Simulation summary

orthorhombic BaCeAuSe3 [Cmcm, no. 63] was studied in r2SCAN+rVV10, where its calculated smallest valence-to-conduction band separation at the same k-point equals 0.85 eV and its calculated band-gap energy (incl. SOC) equals 0.79 eV.

Within r2SCAN shifted to the HSE06 gap+SOC, PbIBr [P3m1] is found to have a long-wavelength index of refraction of 2.43, a clamped-ion dielectric permittivity ε(∞) of 5.89, a refractive index n (λ = 589 nm) of 2.68, a long-wavelength refractive-index anisotropy of 0.104, an optical anisotropy Δn (589 nm) of 0.180 and a direct optical absorption onset E_onset at 1 μm⁻¹ of 2.47 eV.

Within r2SCAN+rVV10, monoclinic Ba2SiSe4 [P21/m, no. 11] is found to have a valence-band separation Ev1 − Ev2 of 0.06 eV.

MnAl2AsO8 [Cmmm] was studied in r2SCAN+U, where its average Bader volume per Mn atom equals 6.5 Å3, its average Bader volume per Al atom equals 3.1 Å3, its average Bader volume per As atom equals 5.7 Å3 and its average Bader volume per O atom equals 11.3 Å3.

K2Np2VS6 [C2/m] was studied in r2SCAN+rVV10 shifted to the HSE06 gap, where its refractive index at 589 nm normal to the ab plane equals 2.18, its refractive index for 589 nm light polarised parallel to the a-axis equals 3.20 and its nb(589 nm) equals 3.27.

rhombohedral VB3 [R-3m, no. 166] was studied in r2SCAN, where its imaginary part of the interband dielectric function at 3 eV equals 12 and its imaginary part of the interband dielectric function at 5 eV equals 9.2.

tetragonal ScZr2SnC [P4/mmm, no. 123] was studied in r2SCAN, where its lightness (L*) equals 74, its a* equals 7, its b* equals 2 and its metric chroma C*ab equals 7.

Within r2SCAN, monoclinic TiPd5Au4 [C2/m, no. 12] is found to have a D(EF) of 0.42 per eV per atom.

Within r2SCAN, Zr2Pd4Au3 [C2/m] is found to have a volume of 16.8 Å³/atom.

Within r2SCAN, monoclinic Pb2YSbO6 [C2/m, no. 12] is found to have a K/G of 2.97, a longitudinal sound velocity of 4.93 km s⁻¹, a shear wave velocity of 2.38 km s⁻¹, a vm of 2.67 km s⁻¹, a Debye temperature θD of 328 K and a minimum lattice thermal conductivity κ_min of 0.91 W/m·K.

orthorhombic La5In [Cmmm, no. 65] was studied in r2SCAN, where its formation energy from the elements equals -0.22 eV per atom.

monoclinic Pb3(XeF2)11(PF6)6 [C2/m, no. 12] was studied in r2SCAN+rVV10, where its calculated smallest valence-to-conduction band separation at the same k-point equals 3.36 eV and its calculated band-gap energy (incl. SOC) equals 3.19 eV.